First-principles data

Compound; System; Method; Remark; Ground-state 2S + 1 value
gaseous TeO2(OH)⁺; rearranged, cation of: hydroxodioxotellurium; ωB97M-V//ωB97X-D3(BJ); -; 1
gaseous Sn(O)Me⁺; rearranged, cation of: methyloxotin; ωB97M-V//ωB97X-D3(BJ); -; 1
gaseous Bi(NMe2); name: (dimethylamido)bismuth; ωB97M-V//ωB97X-D3(BJ); a ground state's spin is unsure; 3
gaseous Ru(Me-amd)⁻; anion of: (N,N'-dimethylacetamidinato)ruthenium; ωB97M-V//ωB97X-D3(BJ); -; 5